Relaxed structures from a DFT study of interstitial Li at the 90° Shockley partial in Si (Fd-3m)

They can include metastable forms and reference structures, such as a clean host or a free molecule. Learned potentials proposed many of the starting structures, and made any amorphous part.

The defect in the dipole's cell (LiSi576, net moment 1 μB), relaxed in r2SCAN:
577
Lattice="18.8602 -18.9094 0.0129 21.0645 18.9094 -0.0214 0 0 15.3992" pbc="T T T"
Si 19.642 -16.15 0.018
Si 21.831 -15.348 0.019
Si 15.071 -12.995 0.015
Si 21.738 -12.991 0.013
Si 17.292 -12.204 0.016
Si 23.923 -12.161 0.012
Si 10.552 -9.855 0.016
Si 17.257 -9.84 0.012
Si 23.895 -9.82 0.008
Si 19.481 -9.057 0.011
Si 19.508 -6.699 0.011
Si 26.12 -6.698 0
Si 8.262 -5.88 0.01
Si 15.067 -5.897 0.005
Si 21.733 -5.911 0.008
Si 28.335 -5.935 0.023
Si 21.828 -3.555 0.009
Si 28.377 -3.588 0.032
Si 15.167 -3.532 0.004
Si 3.682 -2.756 0.019
Si 17.437 -2.758 0.005
Si 24.061 -2.774 0.002
Si 17.74 -0.411 0.013
Si 1.084 0.397 0.03
Si 19.974 0.398 -0.006
Si 20.267 2.746 0.006
Si 34.024 2.707 0.017
Si 7.343 2.792 0.001
Si 13.751 2.893 0.016
Si 22.513 3.548 0.005
Si 15.962 3.602 0.007
Si 36.232 3.551 0.005
Si 16.021 5.938 0.009
Si 22.623 5.905 0.004
Si 29.363 5.879 0.018
Si 18.232 6.708 0.003
Si 24.864 6.685 0.007
Si 31.619 6.655 -0.001
Si 11.644 9.062 -0.009
Si 18.252 9.054 0.005
Si 24.897 9.051 0.003
Si 13.85 9.822 0.025
Si 20.46 9.848 -0.001
Si 27.131 9.835 0.014
Si 20.424 12.204 -0.003
Si 27.107 12.21 0.001
Si 16.022 12.934 -0.01
Si 22.633 12.995 -0.005
Si 22.538 15.354 -0.007
Si 18.107 16.13 -0.01
Si 3.351 -0.397 0.08
Si 7.633 0.429 0.071
Si 29.331 3.49 0.051
Si 13.826 12.156 0.058
Si 30.597 -2.87 0.154
Si 13.355 0.611 0.262
Si 31.177 -0.64 0.668
Si 11.141 0.617 1.254
Si 33.37 -0.607 1.672
Si 11.722 -3.424 1.805
Si 10.584 2.868 1.759
Si 16.326 -16.146 1.943
Si 18.527 -15.345 1.944
Si 18.422 -12.989 1.939
Si 25.025 -12.959 1.922
Si 13.898 -12.253 1.938
Si 20.629 -12.199 1.937
Si 13.891 -9.861 1.93
Si 20.593 -9.844 1.933
Si 27.185 -9.819 1.907
Si 16.129 -9.064 1.939
Si 29.404 -9.096 1.926
Si 9.433 -9.036 1.944
Si 22.801 -9.044 1.934
Si 29.396 -6.776 1.934
Si 16.162 -6.689 1.941
Si 22.825 -6.694 1.932
Si 9.438 -6.633 1.93
Si 18.406 -5.911 1.937
Si 25.04 -5.913 1.926
Si 11.687 -5.822 1.869
Si 25.125 -3.561 1.929
Si 4.836 -3.532 1.949
Si 18.509 -3.549 1.941
Si 33.749 -2.903 1.93
Si 20.755 -2.755 1.932
Si 14.057 -2.702 1.908
Si 21.032 -0.405 1.916
Si 27.593 -0.431 1.887
Si 23.293 0.398 1.879
Si 37.715 0.403 1.918
Si 23.619 2.742 1.919
Si 4.078 2.761 1.934
Si 16.976 2.753 1.937
Si 32.739 3.391 1.929
Si 19.201 3.545 1.933
Si 25.907 3.502 1.929
Si 6.229 3.608 1.905
Si 12.719 3.729 1.921
Si 32.723 5.806 1.922
Si 19.304 5.9 1.929
Si 25.99 5.876 1.921
Si 12.739 6.036 1.931
Si 14.955 6.737 1.935
Si 21.527 6.698 1.928
Si 8.343 6.768 1.862
Si 28.27 9.038 1.938
Si 14.956 9.064 1.946
Si 21.56 9.058 1.927
Si 17.156 9.844 1.93
Si 23.784 9.849 1.926
Si 17.12 12.187 1.929
Si 23.758 12.213 1.924
Si 19.311 12.986 1.923
Si 25.982 13.011 1.927
Si 19.213 15.337 1.916
Si 21.398 16.142 1.916
Si 21.086 18.501 1.927
Si 31.591 -6.016 2.022
Si 27.343 -2.79 1.955
Si 7.06 -2.704 1.956
Si 14.535 -0.375 2.009
Si 4.482 0.415 2.001
Si 16.752 0.399 1.961
Si 30.39 2.65 2.032
Si 28.247 6.641 1.968
Si 31.573 -3.691 2.093
Si 6.795 -0.337 2.107
Si 29.826 0.322 2.342
Si 11.24 -0.341 3.462
Si 34.259 0.341 3.691
Si 9.473 3.684 3.694
Si 26.086 -9.07 3.839
Si 12.776 -9.03 3.847
Si 12.792 -6.631 3.824
Si 24.061 -2.761 3.849
Si 10.662 -2.647 3.753
Si 24.288 -0.409 3.824
Si 36.571 -0.419 3.787
Si 1.106 0.405 3.848
Si 26.502 0.382 3.78
Si 33.986 2.706 3.832
Si 13.693 2.782 3.828
Si 22.526 3.543 3.847
Si 36.211 3.533 3.836
Si 22.634 5.905 3.848
Si 9.452 6.008 3.764
Si 24.878 6.688 3.846
Si 24.915 9.063 3.845
Si 20.416 12.193 3.849
Si 27.15 12.256 3.847
Si 22.622 12.986 3.846
Si 22.521 15.342 3.841
Si 18.108 16.143 3.839
Si 19.649 -16.146 3.87
Si 21.835 -15.342 3.87
Si 15.063 -13.011 3.859
Si 21.734 -12.992 3.862
Si 17.287 -12.215 3.861
Si 23.926 -12.194 3.857
Si 10.549 -9.867 3.863
Si 17.258 -9.851 3.859
Si 23.886 -9.852 3.855
Si 19.483 -9.063 3.858
Si 19.513 -6.704 3.856
Si 26.085 -6.743 3.851
Si 28.3 -6.041 3.854
Si 15.051 -5.871 3.864
Si 21.736 -5.908 3.855
Si 8.325 -5.8 3.864
Si 28.319 -3.732 3.865
Si 21.837 -3.554 3.851
Si 34.817 -3.615 3.883
Si 15.125 -3.496 3.87
Si 8.314 -3.386 3.854
Si 3.657 -2.765 3.864
Si 17.415 -2.746 3.867
Si 3.338 -0.405 3.871
Si 17.724 -0.398 3.923
Si 13.437 0.424 3.9
Si 19.99 0.395 3.876
Si 20.279 2.745 3.855
Si 26.986 2.704 3.881
Si 7.299 2.894 3.856
Si 15.911 3.552 3.857
Si 29.362 5.824 3.913
Si 15.999 5.904 3.859
Si 31.609 6.639 3.855
Si 18.215 6.686 3.853
Si 11.645 6.772 3.852
Si 18.241 9.036 3.851
Si 11.638 9.092 3.859
Si 13.857 9.814 3.878
Si 20.449 9.838 3.852
Si 27.152 9.865 3.856
Si 13.84 12.137 3.912
Si 16.019 12.952 3.863
Si 30.457 -2.88 4.027
Si 29.318 3.424 3.979
Si 7.708 0.604 4.123
Si 29.894 -0.636 4.553
Si 9.912 0.608 5.123
Si 27.677 -0.615 5.526
Si 10.451 2.852 5.627
Si 11.712 -3.434 5.738
Si 33.412 -0.435 5.718
Si 37.698 0.395 5.707
Si 8.357 6.748 5.714
Si 21.104 18.509 5.743
Si 16.299 -16.156 5.787
Si 18.508 -15.357 5.792
Si 18.412 -12.999 5.79
Si 25.023 -12.944 5.796
Si 13.939 -12.207 5.783
Si 20.621 -12.209 5.788
Si 20.583 -9.854 5.786
Si 13.912 -9.832 5.77
Si 27.192 -9.828 5.76
Si 16.146 -9.05 5.781
Si 22.791 -9.061 5.78
Si 29.398 -9.065 5.794
Si 9.431 -9.044 5.789
Si 16.176 -6.684 5.778
Si 22.808 -6.715 5.782
Si 29.391 -6.742 5.802
Si 9.436 -6.644 5.785
Si 31.597 -6.004 5.845
Si 18.418 -5.909 5.78
Si 25.018 -5.944 5.776
Si 11.682 -5.831 5.763
Si 18.525 -3.552 5.779
Si 25.075 -3.609 5.779
Si 4.821 -3.549 5.78
Si 27.284 -2.898 5.77
Si 20.772 -2.754 5.779
Si 33.7 -2.798 5.785
Si 7.03 -2.707 5.77
Si 14.018 -2.696 5.818
Si 21.064 -0.407 5.789
Si 4.322 0.409 5.822
Si 16.592 0.405 5.846
Si 23.299 0.405 5.772
Si 16.963 2.747 5.784
Si 4.081 2.773 5.783
Si 23.605 2.752 5.78
Si 19.198 3.538 5.777
Si 25.873 3.534 5.783
Si 32.855 3.51 5.787
Si 6.239 3.63 5.8
Si 12.665 3.583 5.754
Si 12.707 5.929 5.762
Si 19.302 5.896 5.777
Si 25.978 5.897 5.779
Si 32.783 5.883 5.775
Si 14.92 6.694 5.784
Si 21.529 6.689 5.774
Si 28.231 6.667 5.808
Si 14.939 9.034 5.8
Si 21.56 9.049 5.774
Si 28.263 9.052 5.785
Si 17.147 9.814 5.777
Si 23.785 9.836 5.772
Si 17.122 12.156 5.774
Si 23.754 12.201 5.768
Si 19.306 12.986 5.772
Si 25.975 12.996 5.77
Si 19.216 15.343 5.767
Si 21.404 16.146 5.767
Si 31.574 -3.681 5.901
Si 6.53 -0.372 5.883
Si 14.271 -0.335 5.946
Si 30.633 2.679 5.887
Si 31.229 0.373 6.177
Si 9.818 -0.371 7.309
Si 26.763 0.337 7.542
Si 10.412 -2.68 7.596
Si 24.444 -0.412 7.64
Si 34.515 0.371 7.604
Si 9.469 3.676 7.587
Si 9.444 5.999 7.641
Si 19.641 -16.15 7.718
Si 21.83 -15.348 7.719
Si 15.07 -12.996 7.714
Si 21.738 -12.991 7.713
Si 17.291 -12.203 7.716
Si 23.923 -12.161 7.712
Si 10.55 -9.862 7.716
Si 17.258 -9.839 7.712
Si 23.895 -9.82 7.708
Si 12.784 -9.051 7.697
Si 19.483 -9.054 7.711
Si 26.103 -9.038 7.685
Si 12.814 -6.667 7.674
Si 19.512 -6.695 7.711
Si 26.12 -6.698 7.7
Si 8.262 -5.881 7.709
Si 15.067 -5.897 7.705
Si 21.738 -5.904 7.708
Si 28.332 -5.931 7.723
Si 28.374 -3.585 7.731
Si 34.806 -3.636 7.685
Si 8.188 -3.507 7.698
Si 15.167 -3.532 7.704
Si 21.841 -3.546 7.708
Si 3.682 -2.756 7.719
Si 17.438 -2.758 7.704
Si 24.073 -2.753 7.701
Si 17.743 -0.41 7.712
Si 36.724 -0.413 7.663
Si 1.085 0.397 7.729
Si 19.979 0.397 7.693
Si 20.268 2.745 7.705
Si 27.024 2.696 7.666
Si 34.015 2.706 7.714
Si 7.343 2.792 7.701
Si 13.751 2.893 7.716
Si 29.329 3.437 7.743
Si 22.516 3.545 7.705
Si 36.224 3.549 7.704
Si 15.962 3.602 7.706
Si 29.365 5.833 7.72
Si 16.021 5.938 7.709
Si 22.625 5.903 7.703
Si 31.609 6.648 7.699
Si 11.649 6.74 7.682
Si 18.232 6.708 7.703
Si 24.866 6.682 7.706
Si 24.898 9.048 7.703
Si 11.643 9.063 7.691
Si 18.252 9.054 7.704
Si 13.849 9.823 7.725
Si 20.46 9.848 7.698
Si 27.132 9.831 7.712
Si 20.424 12.204 7.696
Si 27.107 12.207 7.7
Si 16.019 12.938 7.689
Si 22.633 12.995 7.695
Si 22.538 15.354 7.692
Si 18.102 16.132 7.689
Si 3.351 -0.397 7.78
Si 7.634 0.429 7.771
Si 13.824 12.157 7.758
Si 30.588 -2.854 7.858
Si 13.354 0.611 7.962
Si 31.129 -0.611 8.363
Si 11.14 0.617 8.954
Si 33.335 -0.609 9.36
Si 11.722 -3.424 9.505
Si 10.584 2.868 9.459
Si 16.324 -16.147 9.641
Si 18.525 -15.345 9.644
Si 18.422 -12.989 9.638
Si 25.025 -12.959 9.622
Si 13.896 -12.253 9.637
Si 20.629 -12.199 9.636
Si 13.891 -9.862 9.629
Si 20.593 -9.843 9.632
Si 27.184 -9.819 9.606
Si 16.13 -9.063 9.638
Si 29.403 -9.095 9.626
Si 9.432 -9.038 9.642
Si 22.801 -9.043 9.634
Si 29.395 -6.774 9.633
Si 16.163 -6.688 9.641
Si 22.825 -6.693 9.632
Si 9.437 -6.634 9.63
Si 18.407 -5.91 9.637
Si 25.04 -5.91 9.625
Si 11.687 -5.823 9.568
Si 25.127 -3.558 9.627
Si 4.836 -3.533 9.648
Si 18.512 -3.547 9.64
Si 33.743 -2.899 9.628
Si 20.76 -2.753 9.63
Si 14.057 -2.702 9.607
Si 21.044 -0.403 9.613
Si 27.601 -0.428 9.586
Si 23.311 0.393 9.562
Si 37.712 0.403 9.612
Si 23.624 2.74 9.619
Si 4.078 2.761 9.633
Si 16.975 2.753 9.636
Si 32.731 3.389 9.629
Si 19.202 3.544 9.632
Si 25.913 3.497 9.612
Si 6.229 3.608 9.604
Si 12.718 3.729 9.621
Si 32.721 5.804 9.619
Si 19.304 5.899 9.628
Si 25.992 5.872 9.62
Si 12.739 6.037 9.63
Si 14.955 6.736 9.634
Si 21.528 6.698 9.627
Si 8.343 6.768 9.561
Si 28.27 9.033 9.636
Si 14.956 9.064 9.645
Si 21.56 9.057 9.626
Si 17.156 9.844 9.629
Si 23.784 9.848 9.625
Si 17.119 12.187 9.626
Si 23.759 12.212 9.623
Si 19.311 12.987 9.622
Si 25.982 13.011 9.625
Si 19.213 15.337 9.613
Si 21.398 16.143 9.615
Si 21.084 18.501 9.625
Si 31.588 -6.013 9.721
Si 27.343 -2.785 9.657
Si 7.06 -2.704 9.656
Si 14.535 -0.375 9.707
Si 4.482 0.415 9.7
Si 16.752 0.399 9.659
Si 30.384 2.65 9.727
Si 28.251 6.635 9.656
Si 31.568 -3.687 9.789
Si 6.795 -0.338 9.806
Si 29.796 0.347 10.018
Si 11.24 -0.341 11.162
Si 34.26 0.337 11.368
Si 9.473 3.684 11.394
Si 26.086 -9.07 11.539
Si 12.776 -9.029 11.546
Si 26.085 -6.742 11.55
Si 12.792 -6.631 11.524
Si 24.061 -2.76 11.547
Si 10.662 -2.647 11.453
Si 24.284 -0.408 11.522
Si 36.572 -0.419 11.482
Si 1.105 0.405 11.545
Si 26.495 0.383 11.471
Si 33.987 2.703 11.525
Si 13.693 2.782 11.527
Si 22.526 3.542 11.543
Si 36.211 3.532 11.536
Si 22.634 5.905 11.547
Si 9.452 6.008 11.463
Si 24.878 6.688 11.541
Si 18.241 9.036 11.55
Si 24.914 9.063 11.545
Si 20.416 12.193 11.547
Si 27.15 12.257 11.545
Si 22.623 12.986 11.545
Si 22.521 15.342 11.54
Si 18.11 16.143 11.537
Si 19.649 -16.146 11.568
Si 21.835 -15.342 11.569
Si 15.063 -13.011 11.557
Si 21.734 -12.992 11.561
Si 17.287 -12.215 11.56
Si 23.926 -12.194 11.557
Si 10.55 -9.867 11.562
Si 17.258 -9.851 11.558
Si 23.887 -9.851 11.555
Si 19.483 -9.063 11.557
Si 19.513 -6.704 11.556
Si 28.3 -6.039 11.555
Si 15.051 -5.871 11.563
Si 21.736 -5.908 11.555
Si 8.325 -5.8 11.563
Si 28.317 -3.73 11.564
Si 21.836 -3.554 11.551
Si 34.82 -3.617 11.574
Si 15.126 -3.496 11.569
Si 8.314 -3.386 11.553
Si 3.657 -2.766 11.563
Si 17.416 -2.746 11.565
Si 3.338 -0.405 11.569
Si 17.724 -0.398 11.62
Si 13.437 0.424 11.6
Si 19.991 0.395 11.569
Si 20.279 2.745 11.554
Si 26.986 2.705 11.573
Si 7.299 2.894 11.556
Si 15.911 3.551 11.557
Si 29.36 5.831 11.611
Si 15.999 5.904 11.558
Si 31.609 6.64 11.551
Si 18.215 6.686 11.552
Si 11.645 6.772 11.551
Si 11.638 9.092 11.558
Si 13.857 9.813 11.577
Si 20.449 9.837 11.551
Si 27.152 9.865 11.552
Si 13.841 12.136 11.608
Si 16.02 12.95 11.56
Si 30.454 -2.873 11.726
Si 29.317 3.433 11.669
Si 7.708 0.604 11.823
Si 29.902 -0.617 12.226
Si 9.912 0.608 12.823
Si 27.664 -0.614 13.218
Si 10.451 2.852 13.327
Si 11.712 -3.433 13.438
Si 33.464 -0.448 13.413
Si 37.701 0.395 13.403
Si 8.358 6.748 13.413
Si 21.106 18.509 13.442
Si 16.302 -16.156 13.485
Si 18.51 -15.357 13.491
Si 18.412 -12.998 13.489
Si 25.024 -12.944 13.495
Si 13.94 -12.208 13.482
Si 20.621 -12.209 13.488
Si 20.583 -9.854 13.485
Si 13.911 -9.832 13.469
Si 27.192 -9.828 13.459
Si 16.146 -9.051 13.481
Si 22.791 -9.061 13.479
Si 29.398 -9.066 13.493
Si 9.432 -9.041 13.487
Si 16.174 -6.685 13.477
Si 22.807 -6.715 13.481
Si 29.393 -6.743 13.501
Si 9.437 -6.642 13.485
Si 31.6 -6.007 13.542
Si 18.416 -5.911 13.48
Si 25.019 -5.944 13.475
Si 11.682 -5.83 13.462
Si 18.522 -3.554 13.478
Si 25.074 -3.608 13.477
Si 4.821 -3.549 13.479
Si 27.286 -2.9 13.474
Si 20.768 -2.756 13.477
Si 33.708 -2.812 13.483
Si 7.03 -2.707 13.47
Si 14.019 -2.696 13.518
Si 21.052 -0.408 13.488
Si 4.321 0.408 13.521
Si 16.593 0.406 13.544
Si 23.28 0.409 13.459
Si 16.963 2.747 13.484
Si 4.082 2.773 13.482
Si 23.6 2.754 13.479
Si 19.198 3.538 13.476
Si 25.867 3.538 13.468
Si 32.87 3.508 13.489
Si 6.239 3.63 13.5
Si 12.665 3.583 13.454
Si 12.707 5.928 13.461
Si 19.302 5.897 13.476
Si 25.974 5.902 13.479
Si 32.783 5.884 13.472
Si 14.921 6.693 13.484
Si 21.529 6.689 13.473
Si 28.225 6.678 13.498
Si 14.939 9.033 13.499
Si 21.56 9.05 13.473
Si 28.261 9.061 13.485
Si 17.148 9.813 13.476
Si 23.784 9.836 13.471
Si 17.123 12.155 13.472
Si 23.754 12.201 13.468
Si 19.307 12.985 13.471
Si 25.974 12.996 13.469
Si 19.217 15.342 13.465
Si 21.405 16.146 13.466
Si 31.577 -3.684 13.592
Si 6.53 -0.372 13.582
Si 14.271 -0.335 13.646
Si 30.638 2.693 13.574
Si 31.286 0.36 13.834
Si 9.818 -0.371 15.009
Li 29.138 0.877 15.211
Si 10.412 -2.679 15.295
Si 24.373 -0.433 15.343
Si 26.664 0.328 15.25
Si 34.534 0.375 15.308
Si 9.469 3.676 15.286
Si 9.444 5.999 15.34
Si 12.786 -9.049 15.397
Si 26.104 -9.039 15.385
Si 12.814 -6.665 15.374
Si 34.812 -3.64 15.387
Si 8.189 -3.506 15.397
Si 36.739 -0.414 15.364
Si 26.997 2.711 15.368
Si 11.649 6.739 15.382
